Simulation summary

rev-vdW-DF2//r2SCAN+rVV10 run on amorphous InGaZnO4 with 6.9 OH per nm², reaction HfCl4 → HfCl3* + Cl* at a full inhibitor layer of aniline (bound by aniline + OH* → C6H6N* + H2O; 4.3 per nm²), 1.16 nm² cell (remark: not checked against measurements; one patch of a glass that a learned potential made; the slab has a lower form) finished: reaction energy to the adsorbed products, relative to the separated reactants = 0.46 eV
B2GP-PLYP-D3(BJ)//ωB97X-D3(BJ) run on gaseous Co(SiH3)(CO), name: carbonyl(silyl)cobalt (remark: not checked against measurements) finished: VIE = 8.72 eV, adiabatic ionisation potential (AIP) = 7.70 eV, vertical EA = 0.68 eV, EA_ad = 0.88 eV
PBEsol run on Al3Os2 (space group No. 139), anti-site disordering, long-range order parameter 0.75, where 1 is ordered and 0 random, begun with parallel moments finished: typical nearest-neighbor distance d(Os–Os) = 2.75 Å, typical nearest-neighbor distance from Os to Al = 2.52 Å, typical nearest-neighbor distance d(Al–Al) = 2.66 Å
r2SCAN run on B occupying an interstitial site at the CsCl-type NiAl Σ5 (210)/[001] symmetric tilt grain boundary, boundary loaded with 5.45 solute atoms per nm² (remark: the solute changed the boundary's structure) finished: shortest B-Ni contact = 2.04 Å, shortest B-Al contact = 2.27 Å, net Bader charge of the B solute atom = -1.00 e, change in grain boundary normal expansion with respect to the clean boundary = 0.20 Å